First-principles data

When an isolated sheet of BiTeCl (bismuth tellurochloride) is calculated with GGA-PBEsol (remark: doubtful), the EA is 4.10 eV.

We ran rev-vdW-DF2 on a sheet of Hf4Se3Te5 (+1.5% biaxial strain in its plane) (remark: doubtful) and found that its EA is 4.91 eV.

We ran r²SCAN on a sheet of B2NP and found that its EA is 3.58 eV.

When an isolated sheet of InGa₂TeSe₂ (in-plane uniaxial ε = +3%, ⊥ shortest lattice translation) is calculated with HSE06@PBE (remark: doubtful), the EA is 3.91 eV.

When an isolated sheet of CoI₂ (cobalt iodide) is calculated with r²SCAN, the EA is 4.97 eV.

When an isolated sheet of GaB₃N₂P₂ is calculated with LDA (remark: doubtful), the EA is 3.85 eV.

When an isolated sheet of Sn₃S₄Se₂ is calculated with PBEsol+D3, the EA is 5.12 eV.

When an isolated sheet of NpSO₅ (+2.4% in-plane biaxial strain) is calculated with HSE06, the EA is 5.44 eV.

When an isolated sheet of As₂Se₃ (arsenic selenide) is calculated with LDA, the EA is 4.53 eV.

When a sheet of CrOCl (+1% uniaxial strain in its plane, at right angles to a shortest lattice vector) is calculated with r²SCAN, the EA is 5.02 eV.

We ran HSE03 on an isolated sheet of ordered PtS₀.₅Se₁.₅ (cell parameters taken from Ge₂SSe₃) (remark: doubtful) and found that its EA is 4.42 eV.

We ran GGA-PBEsol on a sheet of CdSn5O6 (+1.6% biaxial strain in its plane) (remark: doubtful) and found that its EA is 3.13 eV.

We ran LDA on an isolated sheet of B₂NAs and found that its EA is 4.25 eV.

We ran HSE06@PBE on an isolated sheet of AlSe (aluminum monoselenide) (-2% in-plane biaxial strain) and found that its EA is 3.56 eV.

We ran rev-vdW-DF2 on an isolated sheet of GeBiSbSe₄ and found that its EA is 5.01 eV.

We ran LDA on an isolated sheet of Hg₆TeS₃Se₂ (+0.8% in-plane biaxial strain) (remark: doubtful) and found that its EA is 5.21 eV.

We ran vdW-DF on an isolated sheet of InSbSiTe₄ (cell parameters taken from InSbGeTe₄) (remark: doubtful) and found that its EA is 4.23 eV.

We ran LDA on a sheet of In3Ga3Se4Te2 (remark: doubtful) and found that its EA is 4.55 eV.

When an isolated sheet of ordered GeSe₀.₅Te₀.₅ is calculated with rMS-RPBEl (remark: doubtful), the EA is 3.31 eV.

We ran GGA-PBEsol on an isolated sheet of ScGeBiTe₄ (+1.5% in-plane biaxial strain) (remark: doubtful) and found that its EA is 4.93 eV.

When an isolated sheet of SnS₂ (tin disulfide) (+1% in-plane biaxial strain) is calculated with PBEsol+D3(BJ), the EA is 5.25 eV.

We ran MS2 on an isolated sheet of ordered InBr₀.₅I₀.₅ (remark: doubtful) and found that its EA is 4.95 eV.

When an isolated sheet of BiOI (bismuth oxide iodide) (+0.75% in-plane biaxial strain) is calculated with rSCAN, the EA is 4.89 eV.

When a sheet of ZrSe3 (+2.4% biaxial strain in its plane) is calculated with GGA-PBEsol, the EA is 4.87 eV.

We ran r²SCAN on an isolated sheet of Mo₂S₂SeTe (+0.8% in-plane biaxial strain) (remark: doubtful) and found that its EA is 4.54 eV.

We ran HSE06 on an isolated sheet of ordered Hf₀.₈Zr₀.₂Se₂ and found that its EA is 4.83 eV.

When an isolated sheet of WMoS₃Te (+3.2% in-plane biaxial strain) is calculated with WC (remark: doubtful), the EA is 4.93 eV.

We ran HISS on an isolated sheet of WMo₂S₆ (+1.5% in-plane biaxial strain) and found that its EA is 4.63 eV.

We ran WC on an isolated sheet of In₂Si₂P₃Br₃ (remark: doubtful) and found that its EA is 4.20 eV.

When an isolated sheet of Ga₄TeSeS₂ (uniaxially strained by -1.5% along a shortest lattice vector) is calculated with MS2 (remark: doubtful), the EA is 3.81 eV.

When an isolated sheet of Sb₂S₃ (antimony sulfide) is calculated with GGA-PBEsol, the EA is 4.25 eV.

We ran rSCAN on an isolated sheet of Sn₂PtS₆ and found that its EA is 4.96 eV.